Computed values

r2SCAN+rVV10 gives In2SiF6 (Fmmm) a n(F 2p) per atom summed over filled states of 5.6 and a barycentre of the filled part of the F 2p band referenced to the valence band edge E$_v$ of -5.50 eV.